Simulation summary

formula, space group, case, functional, result
SrMoO4, "F-43m, #216", -, hybrid DFT (HSE06), computed direct band gap 6.11 eV
Ca3PBr3, "Pm-3m, #221", -, r2SCAN+rVV10, formation enthalpy -2.03 eV atom⁻¹
NaUSn6, "Fm-3m, #225", -, DFT (PBE), magnetic moment 0.00 μB per atom
CsSnI3, "Pnma, #62", -, r2SCAN+rVV10, first-step mass loss due to I release 40.1 %
K4AuTlSn3, "Cc, #9", -, hybrid DFT (HSE06), computed direct band gap 0.85 eV
KFe(SO4)2, "C2/m, #12", -, r2SCAN+U, maximum local magnetic moment 4.04 μ_B; Js 0.00 T; FM stabilisation energy against the most favourable competing order -10 meV per magnetic atom
Pd2GaBr7, "C2/m, #12", -, r2SCAN+rVV10, magnetic moment 0.00 μB per atom
CoFe2CrO6, "R32, #155", -, r2SCAN+U, average volume per atom 9.7 A^3/atom
Ca2C2S, "P4/nmm, #129", -, DFT (r2SCAN), magnetic moment 0.00 μB per atom
Pd5TlAs, "P4/mmm, #123", -, DFT (r2SCAN), average volume per atom 16.5 A^3/atom
TaNTe, "Pmmn, #59", -, hybrid DFT (HSE06), computed band gap 0.00 eV
ScCuSn, "R3m, #160", -, DFT (PBE), average volume per atom 19.8 A^3/atom
Ba2FeWO6, "P4mm, #99", -, hybrid DFT (HSE06), magnetic moment 0.00 μB per atom
Li3Ni4Zn5Ga4, "P-43m, #215", -, DFT (r2SCAN), formation enthalpy -0.28 eV atom⁻¹
RbCu2O2F, I41md, -, DFT (r2SCAN), magnetic moment 0.00 μB per atom
CrF2, "P-1, #2", -, DFT (r2SCAN), magnetic moment 0.00 μB per atom
NaBa2GdTe4, "I-42d, #122", -, r2SCAN+rVV10, formation enthalpy -1.61 eV atom⁻¹
Li3FePdO5, "C2/m, #12", -, r2SCAN+U, maximum local magnetic moment 3.99 μ_B; Js 0.00 T; FM stabilisation energy against the most favourable competing order -1 meV per magnetic atom
Y6Co6Ni16Zn, "Fm-3m, #225", -, DFT (r2SCAN), theoretical density 7.68 g/cm^3; E_compound − E_competing phases 38 meV/atom; atomization energy per atom 4.70 eV atom⁻¹; Fermi-level density of states 0.47 per eV per atom
FeCo2Be, "Fm-3m, #225", -, DFT (PBEsol), formation enthalpy -0.16 eV atom⁻¹
SbOF, "P213, #198", -, DFT (PBE), formation enthalpy -1.66 eV atom⁻¹
MnRuVO6, "P312, #149", -, r2SCAN+U, theoretical density 5.38 g/cm^3; E_compound − E_competing phases 67 meV/atom; Fermi-level density of states 0.03 per eV per atom
Ba3CrO5, I4/mcm, "double counting: following, kelvin: 600", "PBEsol+DMFT at 600 K, paramagnetic", DMFT band gap in the paramagnetic phase 1.4 eV; largest screened local moment along one axis from paramagnetic DMFT 1.8 μ_B; max. local √⟨m_z²⟩ (DMFT) 2.21 μ_B
Nb5Pd4P4, "I4/m, #87", -, DFT (r2SCAN), formation enthalpy -0.82 eV atom⁻¹